First-principles data

crystal & symmetry & method & average electron effective mass [m0] \\
\hline
Ag2SiSe3 & Cc & r2SCAN+rVV10 & 0.23 \\
SrHCl & P4/nmm & DFT (r2SCAN) & 0.55 \\
C11H6AgNO4 & P-1 & r2SCAN+rVV10 & 8.40 \\
C5H5Cl2Ru & C2/c & r2SCAN+rVV10 & 17.00 \\
Ba1 Na2 O6 Si2 & P2_1 & DFT (r2SCAN) & 0.47 \\
C8H5CoKO5 & C2/c & r2SCAN+rVV10 & 15.00 \\
Cr12 Ga2 S24 Zn3 & I-4m2 & DFT (r2SCAN) & 0.49 \\
Nb1 Rb3 S4 & Pnma & r2SCAN+rVV10 & 2.40 \\
C6H5ClN2O & P21/c & r2SCAN+rVV10 & 12.00 \\
GeSb2Te4 & Pbam & r2SCAN+rVV10 & 0.31 \\
ZnIrTaO6 & P42nm & DFT (r2SCAN) & 4.10 \\
RhIrCl6 & C2 & r2SCAN+rVV10 & 3.10 \\
C3 Cl4 S2 & P2_1/c & r2SCAN+rVV10 & 3.00 \\
Ni1 O6 Te1 Zr1 & P-31c & r2SCAN+U & 0.64 \\
Er1 Na1 O8 S2 & P2_1/m & DFT (r2SCAN) & 2.30 \\
Cl8 Ga2 Pa1 & C2/m & r2SCAN+rVV10 & 12.00 \\
Cs2PdCl2F2 & Cmmm & r2SCAN+rVV10 & 1.40 \\
Ba6SnGe2 & Immm & DFT (r2SCAN) & 1.00 \\
Mg1 S8 V4 & P-1 & DFT (r2SCAN) & 5.00 \\
sodium hydrogen difluoride & R-3m & DFT (r2SCAN) & 0.63 \\
Dy2NiMnO6 double perovskite & - & r2SCAN+U & 2.50 \\
Eu1 O8 Se2 V1 & P-1 & DFT (r2SCAN) & 46.00 \\
C3H7NNiO7 & P2_12_12_1 & r2SCAN+U+rVV10 & 11.00 \\
In1 Na1 S4 Si1 & Cmcm & DFT (r2SCAN) & 0.34 \\
O6 Sn2 Zr1 & P-31m & DFT (r2SCAN) & 0.42 \\
La2GeMoO8 & I-4 & DFT (r2SCAN) & 3.90 \\
C14H20N2O4 & C2/c & r2SCAN+rVV10 & 7.10 \\
As4 Ba5 Cd2 O2 & C2/m & r2SCAN+rVV10 & 0.39 \\
thulium oxyorthosilicate & P2_1/c & DFT (r2SCAN) & 0.53 \\
C1 La2 O7 Si1 & P-1 & DFT (r2SCAN) & 18.00 \\
iron orthotitanate & C2/c & r2SCAN+U & 1.60 \\
Cs2NbCl6 & Fm-3m & r2SCAN+rVV10 & 5.20 \\